Within r2SCAN meta-GGA, CsAsBrF3 [P-1] is found to have a D<sub>calc</sub> of 3.90 g/cm3.

tetragonal Sr-Cu-Ag-Sn compound Sr<sub>2</sub>CuAg<sub>3</sub>Sn<sub>4</sub> [P-4m2, no. 115] was studied in r2SCAN meta-GGA, where its D<sub>calc</sub> equals 6.95 g/cm3.

Within r2SCAN meta-GGA, orthorhombic RbMgPO<sub>4</sub> [Pnma, no. 62] is found to have a D<sub>calc</sub> of 2.95 g/cm3.

tetragonal Ca-Rh-Ga-Sn compound CaRh<sub>2</sub>GaSn [P4/nmm, no. 129] was studied in r2SCAN meta-GGA, where its D<sub>calc</sub> equals 7.31 g/cm3.

Sr3Cu4Al4 [I-43m] was studied in r2SCAN meta-GGA (remark: elastically unstable), where its D<sub>calc</sub> equals 4.36 g/cm3.

cubic AuSbF<sub>6</sub> [Fm-3m, no. 225] was studied in r2SCAN meta-GGA, where its D<sub>calc</sub> equals 4.31 g/cm3.

hexagonal Sc-Fe-Al compound Sc<sub>2</sub>FeAl<sub>3</sub> [P6<sub>3</sub>/mmc, no. 194] was studied in r2SCAN meta-GGA, where its D<sub>calc</sub> equals 3.67 g/cm3.

Within r2SCAN meta-GGA, rhombohedral BaAg<sub>3</sub>F<sub>12</sub> (barium silver fluoride) [R-3c, no. 167] (remark: elastically unstable) is found to have a D<sub>calc</sub> of 4.94 g/cm3.

Within r2SCAN meta-GGA, monoclinic Eu(CO<sub>3</sub>)F [C2, no. 5] is found to have a D<sub>calc</sub> of 5.54 g/cm3.

Within r2SCAN+rVV10, Mg2In3Bi4 [C2/m] (remark: elastically unstable) is found to have a D<sub>calc</sub> of 7.89 g/cm3.

Ba2Fe11Ge2O22 [P-3m1] was studied in r2SCAN+U, where its D<sub>calc</sub> equals 5.41 g/cm3.

Within r2SCAN meta-GGA, orthorhombic U<sub>3</sub>Ni<sub>4</sub>Si<sub>4</sub> (uranium nickel silicide) [Immm, no. 71] is found to have a D<sub>calc</sub> of 9.65 g/cm3.

Within r2SCAN meta-GGA, tetragonal BaFeRhP<sub>2</sub> (barium iron rhodium phosphide) [I-4m2, no. 119] is found to have a D<sub>calc</sub> of 6.06 g/cm3.

orthorhombic BaYAuTe<sub>2</sub>Se [Cmcm, no. 63] was studied in r2SCAN+rVV10, where its D<sub>calc</sub> equals 7.08 g/cm3.

rhombohedral V-Fe-Ru compound V<sub>3</sub>Fe<sub>2</sub>Ru<sub>2</sub> [R-3m, no. 166] was studied in r2SCAN meta-GGA, where its D<sub>calc</sub> equals 8.55 g/cm3.

Within r2SCAN+U, orthorhombic Ti<sub>2</sub>OF<sub>5</sub> [Imm2, no. 44] is found to have a D<sub>calc</sub> of 3.05 g/cm3.

Experiment gives In (distorted ccp, I4/mmm) a density of 7.31 g/cm³. Within r2SCAN meta-GGA, rhombohedral In [R-3m, no. 166] (remark: elastically unstable) is found to have a D<sub>calc</sub> of 7.24 g/cm3.

monoclinic Cu<sub>2</sub>NpBr<sub>6</sub> (copper neptunium bromide) [P2<sub>1</sub>/c, no. 14] was studied in r2SCAN+rVV10, where its D<sub>calc</sub> equals 5.38 g/cm3.

Within r2SCAN+rVV10, monoclinic BiAs<sub>3</sub>S<sub>6</sub> [P2<sub>1</sub>/m, no. 11] is found to have a D<sub>calc</sub> of 4.58 g/cm3.

Within r2SCAN meta-GGA, orthorhombic Mg-In-Sn compound MgIn<sub>2</sub>Sn<sub>3</sub> [Cmmm, no. 65] is found to have a D<sub>calc</sub> of 6.36 g/cm3.

Within r2SCAN meta-GGA, tetragonal ordered V<sub>2</sub>Ga<sub>0.5</sub>Al<sub>0.5</sub> [P4/mmm, no. 123] is found to have a D<sub>calc</sub> of 5.92 g/cm3.

Experimentally, FePt (P4/mmm) has a density of 15.5 g/cm³ (equiatomic permanent-magnet alloy). Within r2SCAN meta-GGA, FePt [I41/amd] is found to have a D<sub>calc</sub> of 14.9 g/cm3.

Experiment gives Zn2SiO4 (willemite, R-3) a density of 3.9 g/cm³. Within r2SCAN meta-GGA, orthorhombic Zn<sub>2</sub>SiO<sub>4</sub> [Pnma, no. 62] (remark: elastically unstable) is found to have a D<sub>calc</sub> of 5.02 g/cm3.

Ni3Pd4Cu [C2/m] was studied in r2SCAN meta-GGA, where its D<sub>calc</sub> equals 10.6 g/cm3.